We ran HSE06 on Fe substituting for Te in free-standing monolayer 2H-MoTe2 (remark: such sites, shapes and spins missed their lab check) and found that its d(Fe–Mo) to the nearest neighbour at q = -1 is 2.60 Å and its atomic charge of Fe by Bader partitioning, total charge -1 is 0.32 e.

When Cl_{S} in Zn4SeS3 [P-43m] (alloy with an ordered atomic arrangement) is calculated with DD-RSH-CAM (remark: this method missed its lab check), the E(1+/1-) - E_VBM is 3.42 eV and the E_CBM - E(1+/1-) is 0.29 eV.

We ran RPBE//r2SCAN+rVV10 on the reaction O-H* + Nb(NtBu)(NEt2)3 → O-Nb(NtBu)(NEt2)2* + HNEt2 (first ligand exchange) on SiO2(101) (α-cristobalite, 4.9 single silanols/nm²) (simulation box cross-sectional area: 1.63 nm2) (remark: r2SCAN+rVV10 missed its lab check on barriers; no saddle was found; the barrier from the intact adsorbed state is unknown) and found that its overall barrier height including desorption, max(Ej − Ei) over all states i and later states j is 0.56 eV.

We ran harmonic transition-state theory on optB88-vdW//rev-vdW-DF2 on the SiH4* → SiH3* + H* elementary reaction on Si-terminated IrSi ((011) facet, axes b < a < c) with an F precoverage of 5.7 per nm² (slab area 1.57 × 10⁻¹⁴ cm² per cell) (remark: the same calculation in rev-vdW-DF2 missed its lab check on clean surfaces' barriers; the surface itself rearranges; an adsorbed state may be short-lived; the layer rearranges into a lower form than its reference; the layer has a lower arrangement that the search missed; the saddle has no imaginary mode on a rigid slab; may be too fast, as any rise to the separated fragments isn't counted) and found that its log10 of the reverse rate coefficient in s⁻¹ per surface site at 300 °C, for unit coverages of the reacting species is 4.4.

We ran r2SCAN-D4/SMD//B3LYP-D4 with no outer waters on the aqueous conversion of [Sn(C2H7NO)(OH)(H2O)]⁺ (distorted seesaw, singlet, ligand bound by 1 alcohol OH and 1 amine N, protonated at coordinated alcohol O) to [Sn(C2H7NO)(OH)]⁺ (trigonal pyramidal, singlet, ligand bound by 1 alcohol OH and 1 amine N, protonated at coordinated alcohol O) (balanced by liquid water; ligand, in any protonation state: ethanolamine) (remark: not checked against measurements) and found that its standard Gibbs free energy change at 25 °C is 3.2 kJ/mol.

When an O atom (bonded to 2 Si at 1.60 to 1.73 Å with an angle of 137°; 3.7 Å from the defect's centre; 0.2 Å into the amorphous SiO2 from the interface) at a regular Si-Si bond with added H (charge -1; 0.3 Å into the amorphous SiO2 from the interface) in a stack of Si(001) with an overlayer of SiO2 is calculated with r2SCAN ΔSCF on HSE06 geometries (remark: atoms' shifts narrowly missed their lab check; one small model of the interface; the passivant doesn't stay bonded at the defect), the O 1s core-level shift with respect to the mean binding energy in the interior of a-SiO2 without the defect is -2.26 eV.

When the N_{O}–Ta_{Hf} complex in monoclinic HfO2 [P21/c] (at the O site with 4 Hf neighbors (average distance 2.20 Å), spin moment 1 μB in the +1 charge state and 0 μB in the 0 charge state, with the +1 charge state in a metastable structure) is calculated with DD-r2SCAN (remark: one charge is never the lowest (negative U)), the E(1+/0) - E_VBM is 1.73 eV and the E_CBM - E(1+/0) is 4.85 eV.

We ran r2SCAN on Ga_{i} in NiSi2 [Fm-3m] (remark: not checked against measurements; it pushes an atom of Si off its site) and found that its E_sol(Ga) vs. bulk Ga is 4.30 eV.

We ran r2SCAN on the Mg_{Hf}–V_{O} complex in HfZrO4 [Pc] (O site, 2 Hf + 1 Zr neighbours at a mean 2.11 Å, net moment 1 μB at charge -1 and 0 μB at charge -2, metastable form at charge -2) (remark: this method missed its lab check) and found that its E(1-/2-) - E_VBM is 4.01 eV and its E_CBM - E(1-/2-) is 0.45 eV.

We ran HSE06 on the Si_{C}–Ti_{Si} complex in 4H-SiC (4H polytype, charge -1, spin 1/2, on the quasi-cubic site of C and the quasi-cubic site of Si, about Cs symmetry, nucleus: Ti with 4 C at 1.98 to 2.36 Å and 3 Si at 2.35 to 2.64 Å, part of the defect and with the most spin) (remark: transition-metal guests' couplings missed their lab check; much of the isotropic part may be the PAW potential's error; the orbital term is left out, and may be large) and found that its A_iso(⁴⁷Ti) is 22.1 MHz.

We ran LAK with a full core hole on r2SCAN geometries on an O atom (of a hydroxyl; neighbours Ga at 1.93 Å (which has 4 O), Zn at 2.06 Å (4 O), In at 2.31 Å (6 O); H at 0.982 Å; 0.98 Å from the defect) at interstitial H (charge +1; as a hydroxyl; nearest metals Ga at 2.4 Å, Zn at 2.5 Å, Ga at 2.7 Å, Zn at 2.8 Å and In at 2.9 Å) in amorphous In-Ga-Zn oxide (In:Ga:Zn = 1:1:2) (1 eV broadening, energy scale calibrated to ZnO's measured peak) (remark: not checked against measurements; a learned potential made the glass) and found that its X-ray absorption cross-section σ at O K-edge peak 1 of 2 is 1.61 Mb and its O K-edge XANES peak height (absolute cross section, 2nd of 2 peaks) is 1.01 Mb.

When Cu_{Zn} in sphalerite (ZnS) (charge -1, atom: Zn with 4 S at 2.30 to 2.35 Å, 3.8 Å from the defect) is calculated with HSE06 ΔSCF on r2SCAN geometries (remark: such values missed their lab check, which had only other elements), the change in zinc 2p binding energy from its perfect-crystal value is -0.48 eV.

When Mn_{Ti} in rhombohedral BaTiO3 [R3m] is calculated with HSE06 (remark: this method missed its lab check on levels), the emission linewidth at room temperature for hole capture by the -2 charge state is 0.73 eV.

When the polar Pca2₁ phase of Hf0.5Zr0.5O2 with 6.25 cat.% Mg and compensating vacancies on 3.12% of O sites ((001) film, -2% biaxial strain, Hf15Zr15Mg2O62 SQS cell, homogeneous polarization switching via Pbcm with O crossing the cation planes) is calculated with r2SCAN (remark: not checked against measurements), the polarization reversal barrier is 149.3 meV per formula unit, the energy difference between the reversed and initial states at fixed dopant positions is 18.2 meV per formula unit and the spontaneous polarisation along c, taken as half the switched charge is 70.0 μC/cm2.

We ran harmonic transition-state theory on rev-vdW-DF2 on the reaction SiHCl3* → SiCl3* + H* on Si-terminated Mo3Si(110) precovered with 11.8 N per nm² (1.35 nm² cell) (remark: this method missed its lab check on clean surfaces' barriers; the layer has a lower arrangement that the search missed; the surface itself rearranges; counts from the reactant's rearranged layer; may include a further rebuilding of the surface) and found that its log10(sr) at 300 °C, with sr the reactive sticking coefficient without blocking by the layer is -4.3.

We ran r2SCAN on vacancy-assisted antimony migration in Rh [Fm-3m] (occupying the Rh lattice site, associated with a missing Rh atom) (remark: this method missed its lab check on differences between solutes) and found that its activation energy of diffusion with equilibrium vacancies is 3.38 eV and its activation energy for diffusion with a frozen-in vacancy concentration is 1.54 eV.

We ran HSE06 on Si_{i} in MgZn3Se4 [P-43m] (alloy with an ordered atomic arrangement) (remark: a lower state may be missing; the guest may have taken a host atom's site; the host's gap may be too narrow; this method missed its lab check) and found that its E(4+/2+) - E_VBM is 0.75 eV and its E_CBM - E(4+/2+) is 1.89 eV.

When the band of the bend of OH bonded to two La (mixed with the bend of OH bonded to three La; the 2nd highest in wavenumber of 3 such; one mode per cell) at the reacting site before the step O-H* + HfCl4 → O-HfCl3* + HCl on hydroxylated hexagonal La2O3(0001) at a coverage of 10.0 OH per nm² (computational cell 1.2 nm² in area) is calculated with rev-vdW-DF2 (remark: not checked against measurements; one of several forms of this termination), the out-of-plane IR intensity per cell is 33 km/mol.

We ran RPBE//r2SCAN+rVV10 on the reaction Si-H* + Pt(acac)2 → Si-Pt(acac)* + Hacac (ligand exchange on a hydrogen-ended surface) on Si(100)-2×1 fully terminated by H–Si–Si–H dimers (simulation box cross-sectional area: 1.18 nm2) (remark: not checked against measurements; a higher saddle may lie on the way; crowded by its periodic images) and found that its energy barrier relative to the adsorbed reactants is 1.29 eV, its TS energy relative to isolated reactants is 1.75 eV, its Eb,rev from an intermediate state is 1.37 eV and its overall barrier height including desorption, max(Ej − Ei) over all states i and later states j is 1.75 eV.

We ran r2SCAN on Ca at the bcc Mo Σ5 (210)[001] symmetric tilt GB (area per solute atom of 0.89 nm²) (remark: only its sign was checked against measurements) and found that its Rice-Wang change in work of separation per solute atom, solute left in its as-cleaved position (negative if embrittling) is -2.00 eV and its change in work of separation per unit area (solute left in its as-cleaved position) is -0.36 J/m².

When SiClF2* → SiF2* + Cl* on the (110) surface of Mo5Si3 is calculated with non-spin-polarized r2SCAN+rVV10//rev-vdW-DF2 in VASP (remark: the same calculation in rev-vdW-DF2 missed its lab check; these minima needn't be the lowest), the intrinsic forward barrier from the minimum immediately before the transition state is 0.391 eV and the reverse barrier height measured from the first local minimum past the saddle point is 0.341 eV.

We ran r2SCAN on the N_O substitutional defect near the SiO2/GaN interface, polar-face model (6.0 Å into the amorphous SiO2 from interface 2, the N face, (000-1), of GaN against SiO2, at a site bonded to 2 Si, Fermi level at the VBM of GaN, against N2 molecules and O2 molecules) (remark: one site in one model; a lower electronic state wasn't relaxed; includes a wider rearrangement of the stack; not converged with the cell's size; not checked against measurements) and found that its formation energy of the defect with charge q = +3 is 3.76 eV.

When aqueous Ti(NH2)3-NHTi(NH2)3 (before any attack on the bond shown by the dash) is calculated with B3LYP-D4/C-PCM, the Ti–N_LG distance (LG: leaving group) is 1.759 Å.

We ran r2SCAN+rVV10 on the band of the scissor of CH2 bonded to C and N (mixed with the antisymmetric deformation of CH3 bonded to N; one mode per cell) at the reacting site after the step Ge-H* + Hf(NEtMe)4 → Ge-NEtMe* + HfH(NEtMe)3 on H/Ge(100)-(2×1) at 1 ML coverage (one H on each dimerized Ge) (computational cell 1.3 nm² in area) (remark: not checked against measurements; the product may have lower forms) and found that its out-of-plane IR intensity per cell is 0.1 km/mol.